Simulation summary

non-crystalline InGaZnO₄, O atom (bonded to 1 In and 2 Zn; 3.16 Å from the defect) at an O vacancy holding one H (charge -1; as H on metal; the missing O was bonded to 1 In and 3 Zn; nearest metals Zn at 1.7 Å, Zn at 1.9 Å, Zn at 2.6 Å, In at 3.1 Å and Ga at 3.3 Å)
functional: LAK on r²SCAN geometries
remark: such values missed their lab check; a learned potential made the glass; metals trap two of the electrons, and in HSE06 such forms are almost never as stable as charge +1
¹⁷O quadrupole coupling C_Q (eQV_zz/h): 4.66 MHz